Compound, Space group, System, expt., Method, Result
InGaI6, "C2, #5", -, -, optB88-vdW, calculated smallest direct gap 1.038 eV
CsKTl2O2, "Cm, #8", -, -, DD-r2SCANH, calculated smallest direct gap 3.230 eV
ZnHfN2, "P3m1, #156", +4.5% uniaxial strain along [0001], -, PBEsol, calculated smallest direct gap 2.151 eV
Hg2Zn3S5, "R3m, #160", +1% uniaxial strain along [11-20], -, PBE0, "calculated smallest direct gap 2.220 eV; energy relative to the unstrained cell 0.460 meV/atom; uniaxial stress, positive in tension 0.664 GPa"
NaClF, "I4/mmm, #139", -, -, HSE06, calculated smallest direct gap 3.857 eV
Ba2SnOS3, Immm, -, -, PBEsol, calculated smallest direct gap 0.754 eV
HfSn2S4Se2, "Cm, #8", "+2.4% biaxial strain in the (001) plane, other dimensions held", -, LDA, calculated smallest direct gap 0.477 eV
Sr3Al2O6, "I4/mmm, #139", -, Sr3Al2O6 (Pa-3): band gap 6.3 eV, TM, calculated smallest direct gap 2.011 eV